First-principles data

Crystal	Symmetry	Case	Theory	Remark	Formation energy [eV]
Ga$_{2}$InP$_{2}$Sb	Cm	neutral Ga vacancy (V$_\text{Ga}$) (next to 2 P and 2 Sb), 36-atom cell, μ$_{i}$ = μ$_{i}$(pure element)	PET-OMat-S (machine-learned potential)	-	2.43
NbAlCN	P3m1	neutral Nb interstitial (Nb$_\text{i}$), 36-atom cell, μ$_{i}$ = μ$_{i}$(pure element)	hybrid DFT (HSE06)	doubtful: it includes the strain energy of another functional's geometry	1.81
CuCaAs	P$\bar{6}$m2	neutral As vacancy (V$_\text{As}$), 24-atom cell, μ$_{i}$ = μ$_{i}$(pure element)	DFT (PBEsol)	-	3.38
PdCsO$_{6}$I	P312	neutral Cs interstitial (Cs$_\text{i}$), 27-atom cell, μ$_{i}$ = μ$_{i}$(pure element)	rev-vdW-DF2	doubtful: it includes the strain energy of another functional's geometry	-1.64
Pd5Si	Cmcm	neutral Pd vacancy (next to 11 Pd and 1 Si), 36-atom cell, Si-rich	PET-OMat-S (machine-learned potential)	-	0.44
Ge2Si	C2221	neutral Ge interstitial, 24-atom cell, Ge-rich	DFT (PBEsol)	-	2.13
Pb$_{7}$S$_{4}$Se$_{3}$	C2/m	neutral S vacancy (V$_\text{S}$) (site 2 of 2), 42-atom cell, μ$_{i}$ = μ$_{i}$(pure element)	DFT-LDA	-	2.36
YC$_{2}$	C2/m	neutral C vacancy (V$_\text{C}$) (next to 1 C), 24-atom supercell, Y-rich conditions	r2SCAN+rVV10	-	0.37